First-principles data

Q: What does mTASK give for a nanosheet of MnSeTe (parallel-stacked bilayer, Se on top of Te)?
A: The calculated band gap is 0.00 eV.

Task: estimate the r2SCAN result for InKO₂ (P6₃/mmc).
Answer: calculated band gap 2.81 eV

Q: What does LDA give for a nanosheet of InSb₂Se?
A: The calculated band gap is 0.00 eV.

Task: estimate the LDA+SOC result for Ag₂PdCdY₄ (P4/mmm) (1/1 SL).
Answer: calculated band gap 0.00 eV